Computed values

Q: What does HSE06 ΔSCF on r2SCAN+rVV10 geometries give for a C atom (in C2H5Zn; bonded to 3 H and C) of the adsorbed product of the step O-H* + ZnEt2 → O-ZnEt* + C2H6 on hydroxylated rutile SnO₂(110) with 4.7 terminal and 4.7 bridging OH per nm² (coverage 0.78 per nm²) (remark: its lab check passed, but had no case like this; the product may have lower forms)?
A: The C 1s binding energy (referenced to the vacuum level of the adsorbate-free surface, calibrated to one measured line) is 289.45 eV.

Task: estimate the r2SCAN ΔSCF result for a hydroxyl's O at interstitial H (charge +1) in amorphous In-Ga-Zn-O (In:Ga:Zn = 1:4:1) (remark: a learned potential made the glass; without the cell's charged background, about 0.2 eV higher per unit of positive charge; some sites include a lasting rearrangement of the glass).
Answer: ΔE_B(O 1s) relative to the O average in the defect-free film (mean of 32 sites) 1.40 eV, shift in O 1s core-electron binding energy (ΔCEBE) from the O average of the film without defects, minimum of 32 sites 0.59 eV, highest O 1s core-level shift among 32 sites, relative to the mean O 1s binding energy of the defect-free film 2.15 eV, mean O 1s core-level binding-energy shift over the 7 sites bonded to 2 Ga (relative to the O mean in the defect-free film) 1.48 eV, O 1s XPS binding energy shift from the oxygen average of the defect-free film, mean of the 6 sites coordinated to 1 Ga and 1 Zn 1.44 eV and O 1s XPS binding energy shift from the oxygen average of the defect-free film, mean of the 6 sites coordinated to 1 In and 1 Ga 1.34 eV

Task: estimate the HSE06 result for interstitial Fe in YAG (Y3Al5O12) (Ia-3d) (with the pure elements as reservoirs) (remark: a lower state may be missing; a hybrid suits this metal reservoir poorly; not checked against measurements).
Answer: defect formation energy at the valence band maximum (q = 0) 6.88 eV and defect formation energy at the valence band maximum (q = -1) 12.96 eV

Q: What does PBEsol ΔSCF on r2SCAN+rVV10 geometries give for an O atom (bonded to Ru, and to Al of the surface) of intact adsorbed RuO4 on a-Al₂O₃ (7.2 F/nm²) (coverage 0.90 per nm²) (remark: not checked against measurements; one small patch, and a learned potential made the glass; the surface is metastable, as it has a lower form; less sure, as electrons probably drifted into a level that the hole pulls down)?
A: The O 1s core-electron binding energy shift (ΔCEBE) relative to O bound to Ru in an isolated RuO₄ molecule is -0.35 eV.

Task: estimate the r2SCAN-D4//ωB97X-D3(BJ) result for SnClF₃ + HF → SnF₄ + HCl (gas-phase protonolysis) (remark: the same calculation in ωB97M-V missed its lab check on activation energies; the saddle lies below the separated products).
Answer: activation enthalpy ΔH‡ at 298 K for the singlet pathway from isolated reactants 25.2 kJ/mol

Q: What does TASK give for an In vacancy near the interface of Al₂O₃ on In-terminated InP(001) (0.2 Å into the InP from interface 1, the upper cation-terminated (001) face of InP against Al2O3, at a site bonded to 3 O + 2 P) (remark: one site in one model; the defect moves or rebonds away from this site; includes a wider rearrangement of the stack; the same calculation in HSE06 missed its lab check)?
A: The effective electron correlation energy, U_eff, of the defect in charge state +2 is -1.61 eV and the effective electron correlation energy, U_eff, of the defect in charge state +1 is 3.20 eV.

Task: estimate the r2SCAN+rVV10 result for the Ir(100) surface carrying 6.8 adsorbed oxygen atoms per nm², with no termination before adsorption (1.18 nm² cell).
Answer: pre-modification mean Bader charge of surface Ir that becomes bonded to 1 added O -0.06 e, mean Bader charge of surface Ir bonded to 1 added O, after modification 0.36 e, starting mean length of the surviving Ir–Ir back bonds at surface Ir to which 1 added O will be bonded 2.673 angstrom and mean Ir–Ir back-bond length after modification, intact back bonds of surface Ir bonded to 1 added O 2.702 angstrom

Q: What does PBEsol on rescaled r2SCAN geometries give for a free-standing 1.79 nm thick (100) film of TaC (Fm-3m) (8 atomic layers, 300 K, current along [011]) (remark: not checked against measurements)?
A: The Sharvin conductance per unit width with E_F shifted by -0.2 eV is 21.8 G₀/nm, the Sharvin conductance per unit width with E_F shifted by -0.1 eV is 22.7 G₀/nm, the Sharvin conductance per unit width with E_F shifted by +0.1 eV is 25.1 G₀/nm and the Sharvin conductance per unit width with E_F shifted by +0.2 eV is 26.1 G₀/nm.